Calculated properties

Mn3P [I-4], -1.6% uniaxial strain along [001] by DFT (PBEsol) → net magnetic moment μ 0.23 Bohr magnetons per atom
HfPd₂Te₃Se₃ [P3m1, trigonal] by MACE-MPA-0 (machine-learned potential) → second-order elastic constant C11 74.56 GPa, second-order elastic constant C12 24.10 GPa, second-order elastic constant C13 10.28 GPa, second-order elastic constant C33 17.42 GPa, second-order elastic constant C44 -0.24 GPa
CaSiF6 [R-3], +2% uniaxial strain along [0001] by vdW-DF2 → calculated direct band gap 7.188 eV
MgCd2Zn3S6 [P3m1] by DFT (r2SCAN) → harmonic average of the effective mass of holes over crystal directions 0.618 m0
Al6N2P3As [P3m1], at 4 GPa by GAM → mean atomic volume 16.7 Å3/atom
Zr₃Co₂Cu [P4/mmm, tetragonal] by MACE-MPA-0 (machine-learned potential) → heat of formation -0.23 eV per atom
HfTiFe₃Sb₂ [R3m, rhombohedral] by DFT (PBEsol) → mean atomic volume 15.2 Å3/atom
MgPbMo₂O₈ [I-4, tetragonal] by DFT (PBEsol) → heat of formation -2.05 eV per atom
PtNi₃Ge₂Si₂ [Pm, monoclinic] by rSCAN → DOS within ~0.2 eV of E_F 0.292 states/eV per atom
CrCo [Pm-3m, cubic], on the lattice of CrAl by r2SCAN-L → net magnetic moment μ 0.72 Bohr magnetons per atom
Mn₄FePtNi₄ [P4mm, tetragonal], +1.6% biaxial strain in the (001) plane, other dimensions held by HISS → calculated band gap E_g 0.00 eV
Y₂PdMn₃Al₄ [P-4m2, tetragonal] by PBEsol+DMFT → maximum PM-phase persistent d-shell moment 3.293 Bohr magnetons, maximum instantaneous local moment of a d shell 3.480 Bohr magnetons